{"formula": "cubic YAlF6", "sg": "Fm-3m", "case": "under biaxial strain of +3% in the (001) plane", "xc": "r²SCAN", "static k value": 5.8}